DFT results

According to r²SCAN+rVV10, hydroxylated monoclinic ZrO2(001), with 7.5 bridging OH per nm², after adsorbing 7.5 HF per nm² (1.07 nm² cell) (remark: a rebuilt layer, which a real surface needn't reach) has a ⟨q_Bader⟩ before modification, surface O sites taking up 1 added H of -1.28 e, a Q_Bader (mean, after modification) of surface O bonded to 1 added H of -1.26 e, an average backbond length to Zr before the modification for surface O bound to 1 of the added H (intact backbonds only) of 2.060 Å and a mean O–Zr back-bond length after modification, intact back bonds of surface O bonded to 1 added H of 2.238 Å.

At the r²SCAN+rVV10 level, the (000-1) face of 4H-SiC with one H on each top C atom, after adsorbing 8.1 H atoms per nm² (surface unit cell of 0.98 nm²) (remark: a rebuilt layer, which a real surface needn't reach; on the hexagonally stacked one of this polytype's two terraces) shows a ⟨q_Bader⟩ before modification, surface Si sites taking up 1 added H of 2.91 e, a Q_Bader (mean, after modification) of surface Si bonded to 1 added H of 2.87 e, an average backbond length to C before the modification for surface Si bound to 1 of the added H (intact backbonds only) of 1.873 Å and a mean Si–C back-bond length after modification, intact back bonds of surface Si bonded to 1 added H of 1.887 Å.

According to r²SCAN+rVV10, I-covered Rh(111) at a coverage of 12.1 I atoms/nm², starting from the clean surface (surface unit cell of 0.75 nm²) (remark: a rebuilt layer, which a real surface needn't reach; r2SCAN+rVV10's magnetism here may be an artefact) has an initial mean Bader charge on lifted surface Rh with 6 bonds to added I of -0.05 e and an average Bader atomic charge after the modification, for lifted surface Rh bonded to 6 of the added I of 0.25 e.

At the r²SCAN+rVV10 level, ZrN(100) + 9.5 F/nm² (adsorbed on the bare surface) (surface unit cell of 0.84 nm²) (remark: a rebuilt layer, which a real surface needn't reach; its electronic state is in doubt) shows a ⟨q_Bader⟩ before modification, surface Zr sites taking up 1 added F of 1.99 e, a Q_Bader (mean, after modification) of surface Zr bonded to 1 added F of 2.36 e, an average backbond length to N before the modification for surface Zr bound to 1 of the added F (intact backbonds only) of 2.268 Å and a mean Zr–N back-bond length after modification, intact back bonds of surface Zr bonded to 1 added F of 2.289 Å.